{"compound": "BiPbAu2Ca4", "space_group": "R-3m, No. 166", "method": "DFT-PBE", "density [g/cm³]": 7.334, "mean distance to the nearest neighbour [Å]": 3.182, "lattice constant a [Å]": 5.332, "lattice constant c [Å]": 26.78, "mean distance from the Au site to its 14 nearest neighbours [Å]": 3.520}
{"compound": "copper(II) selenide", "space_group": "P6_3mc, No. 186", "experiment": "CuSe (klockmannite, P63/mmc): density = 6.122 g/cm³ (298 K, X-ray density)", "method": "r2SCAN+D3(BJ)", "density [g/cm³]": 6.004, "mean distance to the nearest neighbour [Å]": 2.334, "lattice constant a [Å]": 3.726, "lattice constant c [Å]": 6.557, "shortest distance from Cu to another atom [Å]": 2.334}
{"compound": "Au3Sn3Si", "space_group": "Cm", "method": "DFT-r2SCAN", "density [g/cm³]": 10.21, "mean distance to the nearest neighbour [Å]": 2.672, "lattice constant a [Å]": 13.45, "lattice constant b [Å]": 4.114, "lattice constant c [Å]": 5.751, "mean distance from the Au site to its first shell of neighbours [Å]": 3.067}
{"compound": "HfPbLi2Se4", "space_group": "Pmm2, No. 25", "method": "DFT-PBEsol", "density [g/cm³]": 6.497, "mean distance to the nearest neighbour [Å]": 2.689, "lattice constant a [Å]": 3.885, "lattice constant b [Å]": 5.399, "lattice constant c [Å]": 8.718, "mean distance from the Hf site to its 6 nearest neighbours [Å]": 2.674}
{"compound": "LiSbSeTe", "space_group": "P3m1", "method": "DFT-PBE", "density [g/cm³]": 5.306, "mean distance to the nearest neighbour [Å]": 2.905, "lattice constant a [Å]": 4.178, "lattice constant c [Å]": 6.941, "mean distance from the Li site to its 8 nearest neighbours [Å]": 3.073}
{"compound": "SiHfCN", "space_group": "Cm, No. 8", "method": "DFT-r2SCAN", "density [g/cm³]": 8.763, "mean distance to the nearest neighbour [Å]": 1.970, "lattice constant a [Å]": 10.52, "lattice constant b [Å]": 3.055, "lattice constant c [Å]": 5.652, "β of the conventional cell [°]": 104.0}
{"compound": "Ba2BiTaO6", "space_group": "P4/mmm", "method": "DFT-r2SCAN", "density [g/cm³]": 7.956, "mean distance to the nearest neighbour [Å]": 2.255, "lattice constant a [Å]": 4.289, "lattice constant c [Å]": 8.629, "mean distance from the Ba site to its 12 nearest neighbours [Å]": 3.042}
{"compound": "indium(I) sulfide", "space_group": "Pn-3m, No. 224", "experiment": "In2S (phase not stated): density = 5.87 g/cm³", "method": "DFT-PBEsol", "density [g/cm³]": 3.499, "mean distance to the nearest neighbour [Å]": 2.722, "lattice constant a [Å]": 6.286, "mean distance from the In site to its 2 nearest neighbours [Å]": 2.722}
{"compound": "C5Si7", "space_group": "P3m1, No. 156", "method": "DFT-PBEsol", "density [g/cm³]": 3.034, "mean distance to the nearest neighbour [Å]": 1.855, "lattice constant a [Å]": 3.124, "lattice constant c [Å]": 16.62, "mean distance from the C site to its 4 nearest neighbours [Å]": 1.883}
{"compound": "In2O3", "space_group": "Pnma", "experiment": "In2O3 (D5_3, Ia-3): density = 7.179 g/cm³", "method": "DFT-PBEsol", "density [g/cm³]": 7.768, "mean distance to the nearest neighbour [Å]": 2.138, "lattice constant a [Å]": 5.717, "lattice constant b [Å]": 3.169, "lattice constant c [Å]": 13.11, "shortest distance from In to another atom [Å]": 2.095}
{"compound": "NbVO4", "space_group": "P2_1, No. 4", "method": "DFT-PBEsol", "density [g/cm³]": 5.752, "mean distance to the nearest neighbour [Å]": 1.996, "lattice constant a [Å]": 4.909, "lattice constant b [Å]": 4.970, "lattice constant c [Å]": 5.022, "β of the conventional cell [°]": 101.6}
{"compound": "Ni3PdSi2", "space_group": "P-3m1, No. 164", "method": "DFT-PBE", "density [g/cm³]": 7.875, "mean distance to the nearest neighbour [Å]": 2.389, "lattice constant a [Å]": 3.946, "lattice constant c [Å]": 5.296, "mean distance from the Pd site to its 14 nearest neighbours [Å]": 2.686}
{"compound": "CoGa", "space_group": "R-3m", "method": "DFT-PBEsol", "density [g/cm³]": 8.820, "mean distance to the nearest neighbour [Å]": 2.460, "lattice constant a [Å]": 2.717, "lattice constant c [Å]": 11.37, "mean distance from the Ga site to its 12 nearest neighbours [Å]": 2.588}
{"compound": "GaCuCd4O6", "space_group": "P2/m, No. 10", "method": "DFT-PBEsol", "density [g/cm³]": 7.765, "mean distance to the nearest neighbour [Å]": 2.119, "lattice constant a [Å]": 5.553, "lattice constant b [Å]": 3.285, "lattice constant c [Å]": 7.979, "β of the conventional cell [°]": 94.12}
{"compound": "ZnAgPt2", "space_group": "P4/mmm, No. 123", "method": "DFT-PBE", "density [g/cm³]": 15.01, "mean distance to the nearest neighbour [Å]": 2.711, "lattice constant a [Å]": 2.862, "lattice constant c [Å]": 7.611, "mean distance from the Ag site to its 12 nearest neighbours [Å]": 2.887}
{"compound": "NiLiP3O9", "space_group": "R3, No. 146", "method": "DFT-PBE", "density [g/cm³]": 2.423, "mean distance to the nearest neighbour [Å]": 1.596, "lattice constant a [Å]": 10.10, "lattice constant c [Å]": 7.048, "mean distance from the Li site to its 9 nearest neighbours [Å]": 2.837}
{"compound": "Ag4AsI", "space_group": "I4/mmm", "method": "DFT-PBE", "density [g/cm³]": 7.342, "mean distance to the nearest neighbour [Å]": 2.918, "lattice constant a [Å]": 5.950, "mean distance from the Ag site to its 8 nearest neighbours [Å]": 2.947}
{"compound": "rubidium chloride", "space_group": "P6_3/mmc, No. 194", "experiment": "RbCl (cubic, Fm-3m): density = 2.76 g/cm³ (298 K)", "method": "DFT-PBE", "density [g/cm³]": 2.179, "mean distance to the nearest neighbour [Å]": 3.269, "lattice constant a [Å]": 5.662, "lattice constant c [Å]": 6.638, "mean distance from the Cl site to its 5 nearest neighbours [Å]": 3.289}
{"compound": "In2Sc5N7", "space_group": "C2/m, No. 12", "method": "DFT-PBEsol", "density [g/cm³]": 5.650, "mean distance to the nearest neighbour [Å]": 2.222, "lattice constant a [Å]": 10.58, "lattice constant b [Å]": 3.213, "lattice constant c [Å]": 9.605, "β of the conventional cell [°]": 95.97}
{"compound": "Sr3Zr2O7", "space_group": "I4/mmm", "method": "DFT-PBE", "density [g/cm³]": 5.049, "mean distance to the nearest neighbour [Å]": 2.214, "lattice constant a [Å]": 4.168, "lattice constant c [Å]": 21.10, "mean distance from the Zr site to its 6 nearest neighbours [Å]": 2.090}
{"compound": "ReTiS2Se2", "space_group": "P3m1, No. 156", "method": "PBE+D3(BJ)", "density [g/cm³]": 6.667, "mean distance to the nearest neighbour [Å]": 2.446, "lattice constant a [Å]": 3.321, "lattice constant c [Å]": 23.79, "mean distance from the Ti site to its 6 nearest neighbours [Å]": 2.480}
{"compound": "yttrium oxide", "space_group": "Pbcn, No. 60", "experiment": "Y2O3 (bcc, Ia-3): density = 5.03 g/cm³", "method": "DFT-PBE", "density [g/cm³]": 5.245, "mean distance to the nearest neighbour [Å]": 2.242, "lattice constant a [Å]": 8.371, "lattice constant b [Å]": 5.787, "lattice constant c [Å]": 5.903, "mean distance from the Y site to its 6 nearest neighbours [Å]": 2.307}
{"compound": "cupric oxide", "space_group": "P6_3mc, No. 186", "experiment": "CuO (tenorite, C2/c): density = 6.509 g/cm³ (299 K, X-ray density)", "method": "DFT-PBE", "density [g/cm³]": 5.700, "mean distance to the nearest neighbour [Å]": 1.954, "lattice constant a [Å]": 3.184, "lattice constant c [Å]": 15.84, "mean distance from the Cu site to its 4 nearest neighbours [Å]": 1.960}
{"compound": "GaInAsSb", "space_group": "Pm, No. 6", "method": "DFT-PBE", "density [g/cm³]": 5.316, "mean distance to the nearest neighbour [Å]": 2.614}
{"compound": "HgSnSeTe", "space_group": "R3m, No. 160", "method": "DFT-PBEsol", "density [g/cm³]": 8.244, "mean distance to the nearest neighbour [Å]": 2.948, "lattice constant a [Å]": 4.237, "lattice constant c [Å]": 20.44, "mean distance from the Hg site to its 6 nearest neighbours [Å]": 2.975}
{"compound": "AlAg3Na", "space_group": "P6/mmm, No. 191", "method": "DFT-r2SCAN", "density [g/cm³]": 6.442, "mean distance to the nearest neighbour [Å]": 2.770, "lattice constant a [Å]": 5.634, "lattice constant c [Å]": 7.006, "mean distance from the Ag site to its 2 nearest neighbours [Å]": 2.663}
{"compound": "B1 indium nitride", "experiment": "InN (wurtzite, P63mc): density = 6810 kg/m³ (300 K)", "method": "DFT-PBEsol", "density [g/cm³]": 8.491, "mean distance to the nearest neighbour [Å]": 2.327, "lattice constant a [Å]": 4.654, "mean distance from the N site to its 6 nearest neighbours [Å]": 2.327}
{"compound": "B2NAs", "space_group": "P-6m2", "method": "rev-vdW-DF2", "density [g/cm³]": 3.420, "mean distance to the nearest neighbour [Å]": 1.764, "lattice constant a [Å]": 3.055, "mean distance from the As site to its 3 nearest neighbours [Å]": 1.764}
{"compound": "ordered WGe0.5Si0.5", "space_group": "P-6m2, No. 187", "method": "DFT-PBEsol", "density [g/cm³]": 12.85, "mean distance to the nearest neighbour [Å]": 2.516, "lattice constant a [Å]": 3.138, "lattice constant c [Å]": 7.095, "mean distance from the Ge site to its 6 nearest neighbours [Å]": 2.577}
{"compound": "CdPbSi", "space_group": "P63/mmc", "method": "DFT-r2SCAN", "density [g/cm³]": 8.138, "mean distance to the nearest neighbour [Å]": 2.963, "lattice constant a [Å]": 5.258, "lattice constant c [Å]": 5.926, "mean distance from the Cd site to its 14 nearest neighbours [Å]": 3.319}
{"compound": "palladium(II) selenide", "space_group": "P6_3/mmc, No. 194", "experiment": "PdSe (P42/m): density = 7.8 g/cm³", "method": "DFT-PBE", "density [g/cm³]": 8.213, "mean distance to the nearest neighbour [Å]": 2.661, "lattice constant a [Å]": 3.873, "lattice constant c [Å]": 5.770, "shortest distance from Pd to another atom [Å]": 2.661}
{"compound": "MoSnSe2S2", "space_group": "P-6m2, No. 187", "method": "PBE+D3(BJ)", "density [g/cm³]": 5.863, "mean distance to the nearest neighbour [Å]": 2.605, "lattice constant a [Å]": 3.311, "lattice constant c [Å]": 13.02, "mean distance from the Sn site to its 6 nearest neighbours [Å]": 2.771}